{"compound": "an O vacancy with added H near the interface of orthorhombic Hf0.5Zr0.5O2(100) on amorphous SiO2", "system": "1.8 Å into the orthorhombic Hf0.5Zr0.5O2 from interface 2", "method": "DFT-r2SCAN", "remark": "one site in one model; a metastable level in HSE06; the passivant doesn't stay bonded at the defect; its depth differs with its charge; the same calculation in HSE06 missed its lab check", "Fermi energy, from the orthorhombic Hf₀.₅Zr₀.₅O₂ VBM, at which charge states +3 and +2 are equally stable [eV]": 2.81, "Fermi energy, from the orthorhombic Hf₀.₅Zr₀.₅O₂ VBM, at which charge states +2 and +1 are equally stable [eV]": 1.72}
{"compound": "gas-phase abstraction W((CH3)3CN)2(N(CH3)2)2 + OH → W(CH3C(CH2)(CH3)N)((CH3)3CN)(N(CH3)2)2 + H2O", "method": "PW6B95-D3(BJ)//ωB97X-D3(BJ)", "remark": "the same calculation in ωB97M-V missed its lab check on activation energies", "Δ‡H at 298 K (doublet PES, referenced to separated reactants) [kJ mol⁻¹]": -23.0}
{"compound": "reaction WCl6(g) + (CH3)3CNH2(g) → W(s) + CH3CCH(g) + HCN(g) + 6 HCl(g)", "method": "ωB97M(2) with measured sublimation enthalpies", "remark": "the same calculation in ωB97M-V missed its lab check", "ΔH_rxn(298 K) [eV]": 4.97}
{"compound": "rutile SnO₂", "space_group": "#136", "system": "Tc at the Sn position, charge +1, spin 1, about C2h symmetry, nucleus: O with 1 Tc at 1.95 Å and 2 Sn at 2.14 Å, 1.95 Å from the atom with the most spin, mean of 2 alike", "method": "DFT-HSE06", "p contribution to the site's PAW-sphere spin magnetisation [electrons]": -0.016}
{"compound": "BePd₃", "space_group": "#63", "system": "(001) top surface, current along [100], single crystal with fully diffuse surfaces", "method": "r2SCAN + a Boltzmann size-effect model", "remark": "not checked against measurements; its bulk resistivity comes from a calculation that missed its lab check", "ρ_film (5 nm, 295 K) [μΩ·cm]": 7.38, "ρ_film (10 nm, 295 K) [μΩ·cm]": 5.78, "ρ_film (20 nm, 295 K) [μΩ·cm]": 4.82}
{"compound": "AlN", "system": "N vacancy next to Y at the Al position, in its lowest form at each charge", "method": "DFT-r2SCAN", "remark": "not checked against measurements", "lowest of the three principal elastic dipole components, charge +1, Fermi level pinned to the VBM (positive = lattice dilation) [eV]": 8.5, "middle of the three eigenvalues of the elastic dipole P, charge state q = +1, Fermi level pinned at the VBM, P > 0 for expansion [eV]": 12.0, "highest elastic dipole principal value for the defect with charge +1, Fermi level at the top of the valence band (expansion positive) [eV]": 16.0}
{"compound": "monoclinic Ga₂O₃", "system": "O vacancy next to Li at the Ga position, charge +2, spin 1, on the Ga site with 4 O at a mean 1.84 Å and the O site with 3 Ga at a mean 1.91 Å, about Cs symmetry, nucleus: O with 1 Li at 1.84 Å and 2 Ga at 1.89 to 2.02 Å, with the most spin, mean of 2 alike", "method": "r2SCAN on HSE06 geometries", "e²qQ/h for ¹⁷O [MHz]": -10.3, "N↑ − N↓ in the atom's Voronoi cell [electrons]": 0.721}
{"compound": "single interstitial In atom in a-HfO₂", "system": "Fermi level at mid-gap", "method": "PBEsol on r2SCAN geometries", "remark": "not checked against measurements; a learned potential made the glass", "lowest-energy charge state [e]": 3}
{"compound": "Si", "system": "substitutional S next to substitutional Au, net spin 1 μB at charge 0 and 0 μB at charge -1", "method": "DFT-r2SCAN", "remark": "from an extrapolated curve; such values missed their lab check", "reorganisation energy λ for q = 0, starting at the q = -1 equilibrium geometry [eV]": 0.12, "electron–phonon coupling strength (Huang–Rhys factor) in charge state 0, from the geometry of charge state -1": 7.8}
{"compound": "α-cristobalite SiO₂(101) with a single-silanol density of 4.9 nm⁻²", "system": "reaction Ge-O-H* + LaCp3 → Ge-O-La(C5H5)2* + CpH (next cycle's ligand exchange; following O-H* + GeCl4 → O-GeCl3* + HCl and then O-GeCl3* + H2O → O-GeCl2(OH)* + HCl and then O-GeCl2(OH)* + H2O → O-GeCl(OH)2* + HCl and then O-GeCl(OH)2* + H2O → O-Ge(OH)3* + HCl; the grafted Ge is bonded to one O of the surface), 1.63 nm² cell", "method": "transition-state theory on HSE06-D3(BJ)//r2SCAN+rVV10", "remark": "r2SCAN+rVV10 missed its lab check on barriers; the products lie above the transition state", "common logarithm of the rate coefficient in s⁻¹ for reaction from the adsorbed state at T = 100 °C": 5.5, "common logarithm of the rate coefficient in s⁻¹ for reaction from the adsorbed state at T = 200 °C": 7.1, "common logarithm of the rate coefficient in s⁻¹ for reaction from the adsorbed state at T = 300 °C": 8.1, "common logarithm of the rate coefficient in s⁻¹ for reaction from the adsorbed state at T = 400 °C": 8.9}
{"compound": "bixbyite In₂O₃", "system": "Bi at the In position, charge +1, spin 1/2, on the In site with 6 O at a mean 2.19 Å, about C2 symmetry, nucleus: In with 6 O at 2.12 to 2.26 Å, 3.42 Å from the atom with the most spin, mean of 2 alike", "method": "DFT-HSE06", "remark": "the isotropic part lacks core polarization", "principal ¹¹⁵In hyperfine coupling constant of smallest magnitude [MHz]": -13.3, "indium-115 hyperfine tensor eigenvalue with the second-largest absolute value [MHz]": -13.7, "¹¹⁵In hyperfine A-tensor eigenvalue with the largest absolute value [MHz]": -13.9}
{"compound": "V solute at the Σ11 (332)/[11̄0] symmetrical tilt grain boundary of bcc Mo", "system": "one solute atom per 0.93 nm²", "method": "DFT-r2SCAN", "remark": "not checked against measurements", "E_seg^FS (substitutional site in bulk Mo → most stable site on either fracture surface, negative = bound) [eV]": -0.12}
{"compound": "ferroelectric Pca2_1 Hf₀.₅Zr₀.₅O₂(001) film sandwiched between O-terminated IrO₂(100) electrodes under short-circuit conditions", "system": "8 cation planes thick, ordered alloy, rutile IrO2 strained to fit the film, abrupt single-domain model, polarization counted from cubic fluorite, with 1/2 O added for each outermost cation at its top interface, polarized toward the top interface", "method": "RPBE on r2SCAN+rVV10 geometries", "remark": "the same calculation in HSE06 missed its lab check; an electrode reconstructed", "Schottky barrier for electrons Φ_Bn (P away from the contact) [eV]": 3.32, "Φ_n (P pointing toward the interface) [eV]": 4.01, "E_F − E_V at the interface that the polarisation points away from [eV]": 0.88, "hole barrier Φ_h at the interface with positive bound polarization charge [eV]": 0.19}
{"compound": "gaseous SiF2(OSiMe3)", "system": "name: difluoro(trimethylsiloxo)silicon", "method": "G0W0@ωB97X-D3(BJ)//ωB97X-D3(BJ)", "remark": "not checked against measurements", "binding energy of occupied level 7 counted down from the HOMO, degenerate levels counted once [eV]": 14.5, "binding energy of occupied level 8 counted down from the HOMO, degenerate levels counted once [eV]": 14.8, "binding energy of occupied level 9 counted down from the HOMO, degenerate levels counted once [eV]": 14.9, "binding energy of occupied level 10 counted down from the HOMO, degenerate levels counted once [eV]": 15.2, "binding energy of occupied level 11 counted down from the HOMO, degenerate levels counted once [eV]": 15.2, "binding energy of occupied level 12 counted down from the HOMO, degenerate levels counted once [eV]": 15.4}
{"compound": "a-InGaZnO₄ dosed with 1.7 HF per nm², starting from the bare surface", "system": "recoil ejection of F from the surface, kick along the outward normal to the F atom, which has 1 F-Ga bond to the surface and lies 0.36 Å below the highest atom, 1.16 nm² cell at 0 K", "method": "DFT-r2SCAN", "remark": "a learned potential made the glass", "interatomic distance in the F–Ga bond to the surface before momentum transfer [angstrom]": 1.78, "Bader effective charge of the struck fluorine atom before momentum transfer [e]": -0.74, "average Bader charge on the bonded Ga neighbours prior to recoil [e]": 1.94}
{"compound": "monoclinic ZrO2", "space_group": "P21/c", "system": "Cr on Zr's site, charge +2, atom: O with 1 Cr at 1.74 Å and 3 Zr at 2.39 to 2.86 Å, 1.7 Å from the defect", "method": "DFT-r2SCAN", "remark": "metastable, as the same atoms form a lower defect; the ground state's spin is unsure", "QTAIM atomic charge of O in the ground state [e]": -0.99, "Δq_Bader(O) relative to the pristine bulk [e]": 0.37}
{"compound": "amorphous In-Zn mixed oxide with a molar In-to-Zn ratio of 5:1", "system": "O atom (of a hydroxyl; neighbours In at 2.26 Å (which has 6 O), In at 2.38 Å (6 O), In at 2.46 Å (6 O); H at 0.970 Å; 0.97 Å from the defect) at interstitial H (charge -1; as a hydroxyl; nearest metals In at 2.5 Å, In at 2.5 Å, In at 2.6 Å, In at 2.9 Å and In at 2.9 Å)", "method": "DFT-r2SCAN", "remark": "such values missed their lab check; a learned potential made the glass; the structure isn't a minimum in HSE06; it may ionize in a larger cell; metals trap two of the electrons, and in HSE06 such forms are almost never as stable as charge +1; includes a lasting rearrangement of the glass", "C_Q(¹⁷O) [MHz]": -5.36, "asymmetry parameter of the nuclear quadrupole interaction": 0.34}
{"compound": "Al₈SbAs₇", "space_group": "#216", "system": "Sn at the As position, an ordered alloy, on the 24g site with 4 Al neighbours at a mean 2.47 Å", "method": "r2SCAN with HSE06 band edges", "remark": "this method missed its lab check", "transition level ε(-/0) measured from the VBM [eV]": 0.85, "transition level ε(-/0) measured down from the CBM [eV]": 0.80}
{"compound": "aqueous conversion of [Ga(C4H13N3)(H2O)3]³⁺ (octahedral, singlet, ligand bound by 3 amine N) to [Ga(C4H14N3)(OH)(H2O)3]³⁺ (octahedral, singlet, ligand bound by 2 amine N, protonated at amine N)", "system": "balanced by liquid water; ligand, in any protonation state: diethylenetriamine", "method": "LC-ωPBE-D3(BJ)/SMD//B3LYP-D4 with no outer waters", "remark": "not checked against measurements", "Gibbs energy change under standard-state conditions at 25 °C [kJ mol⁻¹]": 6.5}
{"compound": "bare Pd(111) surface", "system": "N atom (in C6H14NSi; bonded to 2 C and Si) of reacted SiH3(NiPr2) (split into C6H14NSi (on Pd) and 3 × H (on Pd)), coverage 0.95 per nm²", "method": "RPBE ΔSCF on r2SCAN+rVV10 geometries", "remark": "its lab check passed, but had no case like this; other products may be lower", "N 1s binding energy (referenced to the Fermi level, calibrated to one measured line) [eV]": 398.00}
{"compound": "decomposition of surface-bound AlH(CH₃)₂ to surface-bound AlH(CH₃) and CH₃ on aluminum-terminated Ni₂Al₃(101̄1)", "method": "harmonic transition-state theory on RPBE//rev-vdW-DF2", "lg(k_fwd/s⁻¹) at 200 °C": 8.7, "lg(k_fwd/s⁻¹) at 300 °C": 9.2, "lg(k_fwd/s⁻¹) at 400 °C": 9.6, "log10 of the reverse rate constant in s⁻¹ at 300 °C, per site at unit coverages": 4.5, "common logarithm of the reaction probability per molecule striking the surface from the gas at 300 °C": 0.0}
{"compound": "GaN", "system": "interstitial N next to Si at the Ga position, charge +1, spin 1/2, about Cs symmetry, nucleus: Ga with 4 N at 1.91 to 1.94 Å, 2.6 Å from the atom with the most spin", "method": "r2SCAN on HSE06 geometries", "remark": "the isotropic part lacks core polarization; in a test radical the isotropic part was over 25% off the all-electron value", "⁶⁹Ga isotropic hyperfine coupling [MHz]": 122, "b(⁶⁹Ga) (axial hf term, A∥ = a + 2b) [MHz]": 17.0}
{"compound": "ScI₃* dissociation to ScI₂* and I* on the Al/Sc-terminated Al₃Sc(111) surface at a preadsorbed Al coverage of 16.4 nm⁻²", "system": "1.16 nm² cell", "method": "optB88-vdW//rev-vdW-DF2", "remark": "the same calculation in rev-vdW-DF2 missed its lab check on clean surfaces' barriers; the surface itself rearranges; the barrier may be too high, as the path starts above the reactants' lowest state; the saddle has no imaginary mode on a rigid slab; the saddle is mainly another motion than the bond's breaking", "reaction barrier measured from the adsorbed reactant [eV]": 0.83}
{"compound": "Ni3Si", "space_group": "Pm-3m", "system": "Ga migration by the vacancy mechanism, on Ni's site, paired with a vacancy of Ni, rich limits set by the pure elements or spontaneous vacancies, ignoring other compounds", "method": "DFT-r2SCAN", "remark": "this method missed its lab check; an upper bound; diffusion in real samples may be far faster", "activation energy for diffusion including vacancy formation in the nickel-rich limit [eV]": 2.46, "activation energy for diffusion including vacancy formation in the silicon-rich limit [eV]": 1.88}
{"compound": "the reaction O2* → 2 O* on Ir(211) precovered with 9.1 O per nm²", "system": "1.09 nm² cell", "method": "RPBE//rev-vdW-DF2", "remark": "the layer has a lower arrangement that the search missed; the layer rearranges into a higher form than its reference, and a lower one may exist; the search may have missed a lower arrangement of the layer", "E_TS(covered) − E_TS(clean), both relative to the gas phase [eV]": 2.15}
{"compound": "PdCu", "space_group": "#221", "system": "in tension along [111], other stresses relaxed", "method": "RPBE", "true stress σ at a tensile strain of 1% [GPa]": 1.91, "true stress σ at a tensile strain of 2.5% [GPa]": 4.40, "true stress σ at a tensile strain of 5% [GPa]": 7.68, "true stress σ at a tensile strain of 7.5% [GPa]": 10.2}
{"compound": "crystalline InGaZnO₄ (R3m) containing 7.7×10²⁰ cm⁻³ of substitutional Tl on 6.25% of the Ga positions", "system": "crystal with Ga and Zn in separate layers, periodic array of neutral dopants, at the undoped r2SCAN lattice, no spin-orbit coupling", "method": "TASK on r2SCAN geometries", "remark": "not checked against measurements", "doping-induced energy shift of the bottom level of the split CB edge manifold [eV]": -0.195, "spectral weight of the lowest level of the split conduction band edge [%]": 92, "change in energy on doping of the second-lowest level arising from the conduction band edge splitting [eV]": 1.359, "fraction of conduction-band-edge spectral weight in the second lowest of the split levels [%]": 7}
{"compound": "antipolar o-ZrO₂ (Pbca) with 6.25% Pr cation substitution compensated by 1.56% vacancies on the O sublattice", "system": "stress-free, one quasi-random Zr30Pr2O63 cell", "method": "HSE06 on r2SCAN+rVV10 geometries", "remark": "not checked against measurements", "E − E_Pca2_1 [meV per formula unit]": -0.8}
{"compound": "initially bare GaAs(110), after adsorbing 0.7 O per nm²", "system": "1.35 nm² cell", "method": "r2SCAN+rVV10", "remark": "a rebuilt layer, which a real surface needn't reach", "initial-state mean Bader charge of the surface gallium atoms that go on to bond 1 added O [e]": 0.69, "post-modification mean Bader charge of surface Ga bound to 1 added O [e]": 0.97, "initial mean bond distance to back-bonded As neighbors, intact bonds, for surface Ga that takes up 1 added O [angstrom]": 2.431, "d_bb(Ga–As), mean over intact back bonds, after modification, surface Ga bonded to 1 added O [angstrom]": 2.535}
{"compound": "SiH₂Cl surface species on the silicon termination of C54-TiSi₂(111) with CH₃CH(CH₃)O preadsorbed at an areal density of 4.4 nm⁻²", "system": "1.36 nm² cell", "method": "RPBE//rev-vdW-DF2", "remark": "the same calculation in rev-vdW-DF2 missed its lab check on clean surfaces; the surface itself rearranges; the layer rearranges into a higher form than its reference, and a lower one may exist; the layer has a lower arrangement that the search missed; the search may have missed a lower arrangement of the layer", "E_form (ref. SiH₄(g), HCl(g), H₂(g)) [eV]": 1.04}
{"compound": "Ti", "space_group": "P63/mmc", "system": "free-standing 5.1 nm thick (0001) film, 22 atomic layers", "method": "DFT-r2SCAN", "remark": "magnetic here, unlike the bulk, perhaps spuriously; functionals differ widely on its moments", "density of states at the Fermi level [states/(eV atom)]": 0.794}
{"compound": "ZnTe", "system": "Al at the Zn position next to Al at the Zn position, in its lowest form at each charge", "method": "DFT-r2SCAN", "remark": "the pair may not be bound; not checked against measurements", "transition level ε(0/2+) measured from the VBM [eV]": 1.44, "shift per unit pressure of the (+2/0) defect level measured from the valence band edge, E_T − E_V [meV/GPa]": -25, "rate of change with pressure of E_C − E_T for the (+2/0) level [meV/GPa]": 126}